Within r2SCAN, F occupying the oxygen site in a-InGaZnO$_4$ (O site originally coordinated by Ga (1.86 Å), Zn (1.97 Å) and In (2.21 Å)) (remark: a learned potential made the glass; not checked against measurements; one site in one model) is found to have a reaction energy of filling the O vacancy (negative if favourable) (from ½F2, charge 0 when empty and +1 when filled, Fermi level at the conduction band minimum) of -4.90 eV and a reaction energy of filling the O vacancy (negative if favourable) (from ½F2, charge +2 when empty and +1 when filled, Fermi level at the conduction band minimum) of -4.70 eV. one N atom replacing one O atom in amorphous In-Ga oxide (In:Ga atomic ratio 1:1) (O site, first shell in the undefected cell: 2 Ga at 1.82, 2.01 Å + 2 In at 2.16, 2.20 Å) was studied in DD-PBE0 (remark: a learned potential made the glass; not checked against measurements, and a related check on crystals missed; one site in one model; includes a lasting rearrangement of the glass), where its reaction energy of filling the O vacancy (negative if favourable) (from ½N2, charge 0 when empty and -1 when filled, Fermi level at the conduction band minimum) equals 0.39 eV and its reaction energy of filling the O vacancy (negative if favourable) (from ½N2, charge +2 when empty and -1 when filled, Fermi level at the conduction band minimum) equals 0.20 eV. Within DD-PBE0, F on O's site in amorphous Ga-Zn oxide (Ga:Zn = 1:1) (at an O site originally bonded to Ga at 1.88 Å, Ga at 1.88 Å, Ga at 1.97 Å) (remark: a learned potential made the glass; not checked against measurements; one site in one model) is found to have a reaction energy of filling the O vacancy (negative if favourable) (from ½F2, charge 0 when empty and +1 when filled, Fermi level at the conduction band minimum) of -3.35 eV and a reaction energy of filling the O vacancy (negative if favourable) (from ½F2, charge +2 when empty and +1 when filled, Fermi level at the conduction band minimum) of -5.35 eV. Within HSE06 (relaxed in HSE06), Cl occupying the oxygen site in a-Ga$_2$O$_3$ (at the oxygen site whose three bonds to gallium measured 1.81, 1.89 and 1.90 Å before defect formation) (remark: a learned potential made the glass; not checked against measurements; one site in one model) is found to have a reaction energy of filling the O vacancy (negative if favourable) (from ½Cl2, charge 0 when empty and +1 when filled, Fermi level at the conduction band minimum) of -0.11 eV and a reaction energy of filling the O vacancy (negative if favourable) (from ½Cl2, charge +2 when empty and +1 when filled, Fermi level at the conduction band minimum) of -3.20 eV. the O-site F dopant in amorphous InGaZnO (In/Ga/Zn = 1/1/2) (where the host O atom was bonded to Zn at 1.94 and 2.00 Å, to In at 2.12 Å and to Ga at 2.14 Å) was studied in HSE06 (relaxed in HSE06) (remark: a learned potential made the glass; not checked against measurements; one site in one model; includes a lasting rearrangement of the glass), where its reaction energy of filling the O vacancy (negative if favourable) (from ½F2, charge 0 when empty and +1 when filled, Fermi level at the conduction band minimum) equals -3.88 eV and its reaction energy of filling the O vacancy (negative if favourable) (from ½F2, charge +2 when empty and +1 when filled, Fermi level at the conduction band minimum) equals -5.08 eV. one F atom replacing one O atom in amorphous In-Ga oxide (In:Ga atomic ratio 3:1) (site average) was studied in HSE06 (relaxed in HSE06) (remark: a learned potential made the glass; not checked against measurements; the sites that gave a value needn't be typical), where its reaction energy of filling the O vacancy (negative if favourable) (from ½F2, charge 0 when empty and +1 when filled, Fermi level at the conduction band minimum) equals -4.55 eV. Within HSE06 (relaxed in HSE06), one N atom replacing one O atom in amorphous In-Ga oxide (In:Ga atomic ratio 1:5) (at the oxygen site bound to gallium at 1.87 and 1.94 Å and to indium at 2.16 Å before defect formation) (remark: a learned potential made the glass; not checked against measurements, and a related check on crystals missed; one site in one model) is found to have a reaction energy of filling the O vacancy (negative if favourable) (from ½N2, charge 0 when empty and -1 when filled, Fermi level at the conduction band minimum) of -1.07 eV and a reaction energy of filling the O vacancy (negative if favourable) (from ½N2, charge +2 when empty and -1 when filled, Fermi level at the conduction band minimum) of -2.04 eV. one N atom replacing one O atom in amorphous Ga-Zn oxide (Ga:Zn atomic ratio 5:1) (at the oxygen site whose three bonds to gallium measured 1.87, 1.93 and 1.95 Å before defect formation) was studied in HISS (remark: a learned potential made the glass; not checked against measurements, and a related check on crystals missed; one site in one model), where its reaction energy of filling the O vacancy (negative if favourable) (from ½N2, charge 0 when empty and -1 when filled, Fermi level at the conduction band minimum) equals -1.39 eV and its reaction energy of filling the O vacancy (negative if favourable) (from ½N2, charge +2 when empty and -1 when filled, Fermi level at the conduction band minimum) equals -2.87 eV. Within HSE06 (relaxed in HSE06), N on O's site in amorphous In-Ga-Zn oxide (In:Ga:Zn = 1:4:1) (at an O site originally bonded to Ga at 1.82 Å, Ga at 2.03 Å, Ga at 2.18 Å, In at 2.34 Å) (remark: a learned potential made the glass; not checked against measurements, and a related check on crystals missed; one site in one model) is found to have a reaction energy of filling the O vacancy (negative if favourable) (from ½N2, charge 0 when empty and -1 when filled, Fermi level at the conduction band minimum) of -0.70 eV and a reaction energy of filling the O vacancy (negative if favourable) (from ½N2, charge +2 when empty and -1 when filled, Fermi level at the conduction band minimum) of -1.37 eV. the O-site F dopant in amorphous InGaZnO (In/Ga/Zn = 2/1/1) (where the host O had one 1.97 Å bond to Zn and three bonds to In of 2.16, 2.18 and 2.26 Å) was studied in r2SCAN (remark: a learned potential made the glass; not checked against measurements; one site in one model), where its reaction energy of filling the O vacancy (negative if favourable) (from ½F2, charge 0 when empty and +1 when filled, Fermi level at the conduction band minimum) equals -5.18 eV and its reaction energy of filling the O vacancy (negative if favourable) (from ½F2, charge +2 when empty and +1 when filled, Fermi level at the conduction band minimum) equals -4.60 eV. one F atom replacing one O atom in amorphous In-Zn oxide (In:Zn atomic ratio 1:3) (4-fold O site, pre-defect Zn–O distances 1.92/1.96/1.99/2.02 Å) was studied in HISS (remark: a learned potential made the glass; not checked against measurements; one site in one model; includes a lasting rearrangement of the glass), where its reaction energy of filling the O vacancy (negative if favourable) (from ½F2, charge 0 when empty and +1 when filled, Fermi level at the conduction band minimum) equals -5.36 eV and its reaction energy of filling the O vacancy (negative if favourable) (from ½F2, charge +2 when empty and +1 when filled, Fermi level at the conduction band minimum) equals -5.32 eV. Within r2SCAN, one F atom replacing one O atom in amorphous In-Zn oxide (In:Zn atomic ratio 5:1) (O site with Zn–O = 1.93 Å and In–O = 2.10, 2.14 Å before defect formation) (remark: a learned potential made the glass; not checked against measurements; one site in one model) is found to have a reaction energy of filling the O vacancy (negative if favourable) (from ½F2, charge 0 when empty and +1 when filled, Fermi level at the conduction band minimum) of -5.79 eV and a reaction energy of filling the O vacancy (negative if favourable) (from ½F2, charge +2 when empty and +1 when filled, Fermi level at the conduction band minimum) of -4.04 eV.